Computed values

[PBEsol ΔSCF on r²SCAN+rVV10 geometries] Ru(0001), with a quarter layer of O in hcp hollows (2×2), C atom (bonded to H, 2 C and Mo; one of 2 alike) of intact adsorbed Mo(C6H6)2, coverage 0.99 per nm² (remark: its lab check passed, but had no case like this; partly dissociated, with a bond stretched by over 18%; at best metastable, as a reacted form is lower; a bond of the surface opens): binding energy of the C 1s photoemission line (zero at the Fermi level, calibrated using one measured line) = 284.01 eV
[HSE06 ΔSCF on r²SCAN+rVV10 geometries] am-SiO2 with a surface F concentration of 4.1 at./nm², C atom (bonded to 2 H and 2 C; one of 2 alike) of intact adsorbed BuNH2, 0.69 nm⁻² coverage (remark: its lab check passed, but had no case like this; one small patch, and a learned potential made the glass; the surface is metastable, as it has a lower form): C 1s core-level binding energy (CLBE, from the surface's pre-adsorption vacuum level, aligned to one measured peak) = 291.13 eV
[r²SCAN ΔSCF on r²SCAN+rVV10 geometries] (0001)-oriented AlN with three-quarters of a monolayer of fluorine atoms, referenced to the topmost aluminum layer, C atom (bonded to O and 2 C; one of 2 alike) of intact adsorbed acetylacetone (enol), 1.00 nm⁻² coverage (remark: its lab check passed, but had no case like this; the slab has an unscreened polarization field; the slab's own field lowers the top's lines by roughly 0.55 eV against the substrate's; a bond of the surface opens; less sure, as electrons probably drifted into a level that the hole pulls down): C 1s core-level binding energy (CLBE, from the surface's pre-adsorption vacuum level, aligned to one measured peak) = 293.71 eV
[RPBE ΔSCF on r²SCAN+rVV10 geometries] clean W(110), C atom (bonded to 2 H and C, and to 3 W of the surface) of intact adsorbed C2H4, 0.88 nm⁻² coverage (remark: its lab check passed, but had no case like this): binding energy of the C 1s photoemission line (zero at the Fermi level, calibrated using one measured line) = 284.62 eV
[PBEsol ΔSCF on r²SCAN+rVV10 geometries] Mo(110), with half a layer of O in threefold hollows (2×1), C atom (in C11H19O2; bonded to H and 2 C) of reacted 2,2,6,6-tetramethyl-3,5-heptanedione (enol) (split into C11H19O2 (on Mo) and H (on O)), coverage 0.55 per nm² (remark: its lab check passed, but had no case like this; other products may be lower): binding energy of the C 1s photoemission line (zero at the Fermi level, calibrated using one measured line) = 284.06 eV
[r²SCAN ΔSCF on r²SCAN+rVV10 geometries] clean Cu(100), C atom (bonded to H and 2 C, and to Cu of the surface) of intact adsorbed acetylacetone (enol), 0.99 nm⁻² coverage (remark: its lab check passed, but had no case like this): binding energy of the C 1s photoemission line (zero at the Fermi level, calibrated using one measured line) = 284.14 eV
[r²SCAN ΔSCF on r²SCAN+rVV10 geometries] Ir(111) with a quarter monolayer of O adsorbed at fcc hollows in a (2×2) pattern, C atom (in C2H6ClSi; bonded to 3 H and Si; one of 2 alike) of reacted SiMe2Cl2 (split into C2H6ClSi (on Ir and O) and Cl (on Ir)), 0.98 nm⁻² coverage (remark: its lab check passed, but had no case like this; other products may be lower): binding energy of the C 1s photoemission line (zero at the Fermi level, calibrated using one measured line) = 283.58 eV
[r²SCAN ΔSCF on r²SCAN+rVV10 geometries] HfO2(-111) (monoclinic, hydroxylated, 2.3 terminal OH nm⁻² + 2.3 bridging OH nm⁻²), C atom (in C2H6Al; bonded to 3 H and Al) of the adsorbed product of the step O-H* + AlMe3 → O-AlMe2* + CH4, 0.76 nm⁻² coverage (remark: its lab check passed, but had no case like this; the product may have lower forms): C 1s core-level binding energy (CLBE, from the surface's pre-adsorption vacuum level, aligned to one measured peak) = 288.36 eV
[HSE06 ΔSCF on r²SCAN+rVV10 geometries] amorphous Al2O3 with 7.2 F per nm², C atom (bonded to 2 O) of intact adsorbed CO2, coverage 0.90 per nm² (remark: its lab check passed, but had no case like this; one small patch, and a learned potential made the glass; the surface is metastable, as it has a lower form; less sure, as electrons probably drifted into a level that the hole pulls down): C 1s core-level binding energy (CLBE, from the surface's pre-adsorption vacuum level, aligned to one measured peak) = 298.79 eV
[PBEsol ΔSCF on r²SCAN+rVV10 geometries] OH/H-terminated Ge(100)-(2×1) (one of each per dimer, all OH on the same side of the dimer row), C atom (in C4H13N2Si; bonded to 3 H and N; one of 4 alike) of the adsorbed product of the step O-H* + SiH(NMe2)3 → O-SiH(NMe2)2* + HNMe2, 0.78 nm⁻² coverage (remark: its lab check passed, but had no case like this; the product may have lower forms): C 1s core-level binding energy (CLBE, from the surface's pre-adsorption vacuum level, aligned to one measured peak) = 290.54 eV
[HSE06 ΔSCF on r²SCAN+rVV10 geometries] clean β-Si3N4(0001) surface, C atom (in C5MoO5; bonded to O and Mo, and to N of the surface; C-O 1.35 Å, C-Mo 2.46 Å, C-surface N 1.33 Å) of reacted Mo(CO)6 (split into C5MoO5 (on N and Si) and CO (on N and Si)), 0.67 nm⁻² coverage (remark: its lab check passed, but had no case like this; the surface is metastable, as it has a lower form; other products may be lower; less sure, as electrons probably drifted into a level that the hole pulls down): C 1s core-level binding energy (CLBE, from the surface's pre-adsorption vacuum level, aligned to one measured peak) = 292.75 eV
[r²SCAN ΔSCF on r²SCAN+rVV10 geometries] clean β-Ga2O3(010) surface, C atom (in C2H6N; bonded to 3 H and N; C-N 1.40 Å) of reacted SiH(NMe2)3 (split into C4H12N2Si (on Ga and O), H (on Ga) and C2H6N (on Ga)), 0.73 nm⁻² coverage (remark: its lab check passed, but had no case like this; the surface is metastable, as it has a lower form; other products may be lower): C 1s core-level binding energy (CLBE, from the surface's pre-adsorption vacuum level, aligned to one measured peak) = 291.29 eV
[HSE06 ΔSCF on r²SCAN+rVV10 geometries] OH-terminated anatase TiO2(001) (4.7 terminal OH nm⁻²), C atom (in C6H18N3Zr; bonded to 3 H and N; one of 6 alike) of the adsorbed product of the step O-H* + Zr(NMe2)4 → O-Zr(NMe2)3* + HNMe2, 0.78 nm⁻² coverage (remark: its lab check passed, but had no case like this; the real surface's full reconstruction is left out; the product may have lower forms): C 1s core-level binding energy (CLBE, from the surface's pre-adsorption vacuum level, aligned to one measured peak) = 290.83 eV
[r²SCAN ΔSCF on r²SCAN+rVV10 geometries] clean Rh(111), C atom (in CO; bonded to O, and to 3 Rh of the surface) of reacted Cr(CO)6 (split into C4CrO4 (on Rh) and 2 × CO (on Rh)), 1.01 nm⁻² coverage (remark: its lab check passed, but had no case like this; other products may be lower): binding energy of the C 1s photoemission line (zero at the Fermi level, calibrated using one measured line) = 285.23 eV
[HSE06 ΔSCF on r²SCAN+rVV10 geometries] bare Si(100) in the p(2×2) buckled-dimer reconstruction, C atom (bonded to 2 H, N and C; C-N 1.46 Å, C-C 1.53 Å; one of 2 alike) of intact adsorbed Hf(NEtMe)4, 0.42 nm⁻² coverage (remark: its lab check passed, but had no case like this): C 1s core-level binding energy (CLBE, from the surface's pre-adsorption vacuum level, aligned to one measured peak) = 290.57 eV
[r²SCAN ΔSCF on r²SCAN+rVV10 geometries] clean C54-TiSi2(001), C atom (bonded to O and Co; one of 2 alike) of intact adsorbed dicobalt hexacarbonyl tert-butylacetylene, 0.64 nm⁻² coverage (remark: its lab check passed, but had no case like this; the thin slab distorts; the surface is metastable, as it has a lower form; partly dissociated, with a bond stretched by over 18%): binding energy of the C 1s photoemission line (zero at the Fermi level, calibrated using one measured line) = 286.17 eV
[HSE06 ΔSCF on r²SCAN+rVV10 geometries] hydroxylated (0001) slab of hexagonal La2O3 (OH coverage: 10.0 nm⁻²), C atom (in C2H6In; bonded to 3 H and In; one of 2 alike) of the adsorbed product of the step O-H* + InMe3 → O-InMe2* + CH4, 0.83 nm⁻² coverage (remark: its lab check passed, but had no case like this; one of several forms of this termination; the surface is metastable, as it has a lower form; the product may have lower forms; a little less sure, as it converged slowly): C 1s core-level binding energy (CLBE, from the surface's pre-adsorption vacuum level, aligned to one measured peak) = 288.06 eV
[r²SCAN ΔSCF on r²SCAN+rVV10 geometries] bare TiN(100), C atom (in C5H5; bonded to H and 2 C; C-C 1.39 to 1.43 Å; one of 2 alike) of reacted NiCp2 (split into C5H5Ni (on N) and C5H5 (on Ti)), coverage 0.86 per nm² (remark: its lab check passed, but had no case like this; other products may be lower): binding energy of the C 1s photoemission line (zero at the Fermi level, calibrated using one measured line) = 283.90 eV
[r²SCAN ΔSCF on r²SCAN+rVV10 geometries] Cl-terminated Si0.5Ge0.5(100)-(2×1) (one Cl per dimer atom), C atom (in C2H4; bonded to 2 H and C, and to Ge of the surface) of reacted C2H4 (inserted into a surface Ge-Si bond), 0.82 nm⁻² coverage (remark: one random arrangement of the alloy; other products may be lower): C 1s core-level binding energy (CLBE, from the surface's pre-adsorption vacuum level, aligned to one measured peak) = 289.72 eV
[HSE06 ΔSCF on r²SCAN+rVV10 geometries] bare (100) face of diamond, reconstructed 2×1 with symmetric dimers, surface C atom (bonded to H and 3 C; 0.1 Å above the adsorbate-free surface's top heavy atom) beside reacted EtOH (split into C2H5O (on C) and H (on C)), 0.99 nm⁻² coverage (remark: other products may be lower): C 1s core-level binding energy (CLBE, from the surface's pre-adsorption vacuum level, aligned to one measured peak) = 290.52 eV, C 1s BE shift from the substrate signal = -0.48 eV
[r²SCAN ΔSCF on r²SCAN+rVV10 geometries] pristine (110) facet of rutile-type SnO2, C atom (in C3H9Si; bonded to 3 H and Si; C-Si 1.88 Å) of reacted SiMe3Cl (split into C3H9Si (on O) and Cl (on Sn)), 0.78 nm⁻² coverage (remark: its lab check passed, but had no case like this; other products may be lower): C 1s core-level binding energy (CLBE, from the surface's pre-adsorption vacuum level, aligned to one measured peak) = 290.12 eV
[PBEsol ΔSCF on r²SCAN+rVV10 geometries] a-InGaZnO4 functionalized with OH at 6.9 groups/nm², C atom (bonded to 3 H and C; one of 2 alike) of intact adsorbed ZnEt2, 0.43 nm⁻² coverage (remark: its lab check passed, but had no case like this; one small patch, and a learned potential made the glass; the surface is metastable, as it has a lower form): C 1s core-level binding energy (CLBE, from the surface's pre-adsorption vacuum level, aligned to one measured peak) = 289.05 eV
[r²SCAN ΔSCF on r²SCAN+rVV10 geometries] structurally distorted (100)-oriented cubic TaN with a bare surface, C atom (bonded to 2 H, N and C; one of 4 alike) of intact adsorbed Zr(NEtMe)4, 0.65 nm⁻² coverage (remark: its lab check passed, but had no case like this; the thin slab distorts; the surface is metastable, as it has a lower form; the slab is probably too thin, so it may be 0.4 eV off; the hole is probably overscreened in this small cell): binding energy of the C 1s photoemission line (zero at the Fermi level, calibrated using one measured line) = 286.53 eV
[HSE06 ΔSCF on r²SCAN+rVV10 geometries] hydroxylated (001) face of monoclinic-phase ZrO2 bearing 7.5 bridging OH groups per square nanometer, C atom (in C6H16HfN2; bonded to 3 H and N; one of 2 alike) of the adsorbed product of the step O-H* + O-Hf(NEtMe)3* → (O)2Hf(NEtMe)2* + HNEtMe (earlier: Hf(NEtMe)4 binds at O-H and loses NEtMe as HNEtMe), 0.93 nm⁻² coverage (remark: its lab check passed, but had no case like this; the product may have lower forms): C 1s core-level binding energy (CLBE, from the surface's pre-adsorption vacuum level, aligned to one measured peak) = 290.74 eV